Calculated properties

Within HSE06, BaGaGeH (P3m1) is found to have a calculated Eg^dir of 0.95 eV.